compound, symmetry, case, functional, remark, energy of substitution [eV]
Al₂In₃N₈Sc₃, P3m1, "zinc at the aluminum position (ZnAl) (site 2 of 2), substituted fraction x = 1/4", PET-OMat-S (machine-learned potential), -, 3.79
Al₅Pt, I4/mcm, "iridium at the platinum position (IrPt), substituted fraction x = 1/4", MS1, -, 0.14
Ag₂NbPd₅, I4/mmm, "indium at the palladium position (InPd) (next to 4 Ag, 2 Nb and 6 Pd), substituted fraction x = 1/20", r²SCAN+D3(BJ)-ATM, -, -0.12
HfTa2Nb3N6, P-6m2, "O substituting for N (next to 6 Nb), 1 in 24", MACE-MPA-0 (machine-learned potential), -, -0.20
AgBiYb, P6₃mc, "lead at the bismuth position (PbBi), substituted fraction x = 1/12", optB86b-vdW, doubtful: it includes the strain energy of another functional's geometry, 0.50
Mg₃O₇Zn₄, Imm2, "lanthanum at the magnesium position (LaMg) (site 2 of 2), substituted fraction x = 1/6", r²SCAN+SOC, doubtful: it includes the strain energy of another functional's geometry, 0.34
AuInScZn, F4̄3m, "mercury at the zinc position (HgZn), substituted fraction x = 1/8", PET-MAD-S 1.6 (machine-learned potential), -, 0.17
HNaS, R3m, "antimony at the sulfur position (SbS), substituted fraction x = 1/12", PBEsol, -, 3.20
BrCl₂Cs₄H, P2/m, "rubidium at the cesium position (RbCs) (next to 2 Br, 3 Cl and 1 H), substituted fraction x = 1/16", r²SCAN+SOC, doubtful: it includes the strain energy of another functional's geometry, 0.06
HP3-S₂Si, -, "zinc at the silicon position (ZnSi), substituted fraction x = 1/8", LDA, -, 2.81
Al₃Rh₂Ru, P4/mmm, "indium at the aluminum position (InAl) (8-fold site), substituted fraction x = 1/12", PBEsol, -, 1.86
Cs4CdZnPb2, C2/m, "Al substituting for Zn, 1 in 4", HSE06, -, 0.66
GaS, R-3m, "Te substituting for S, 1 in 26", MS-PBEl, doubtful: it includes the strain energy of another functional's geometry, 0.74
AlInLa₂Pd₄, P3̄m1, "tin at the indium position (SnIn), substituted fraction x = 1/4", rSCAN, doubtful: it includes the strain energy of another functional's geometry, -0.14
HfTaS2Se2, C2/m, "P substituting for S, 1 in 12", r²SCAN+SOC, doubtful: it includes the strain energy of another functional's geometry, 1.40
GeNiPd, P4/nmm, "tin at the germanium position (SnGe), substituted fraction x = 1/8", WC, doubtful: it includes the strain energy of another functional's geometry, 0.66
AlCl₆I, P2₁, "tellurium at the iodine position (TeI), substituted fraction x = 1/6", r²SCAN+D3(BJ), -, -0.83
Cu₂InPd, P4/mmm, "platinum at the copper position (PtCu), substituted fraction x = 1/16", SevenNet-0 (machine-learned potential), -, -0.56
CuHf₄Rh, P4/mmm, "silver at the copper position (AgCu), substituted fraction x = 1/4", HSE06, -, 0.17
Hf₃Se, Cmcm, "niobium at the hafnium position (NbHf) (15-fold site), substituted fraction x = 1/18", HSE06, doubtful: the cell isn't fully relaxed, 0.82
CdB2GeO6, R-3, "Si substituting for B, 1 in 8", r2SCAN, -, 2.47
AlCuPdZn, P4mm, "indium at the zinc position (InZn), substituted fraction x = 1/8", r²SCAN+SOC, doubtful, 0.41
NbO, Pm3̄m, "chlorine at the oxygen position (ClO), substituted fraction x = 1/12", PBEsol, doubtful, 5.10
In3GaO6, R-3, "Sn substituting for Ga (site 1 of 2), 1 in 4", HSE06, doubtful: it includes the strain energy of another functional's geometry, 2.00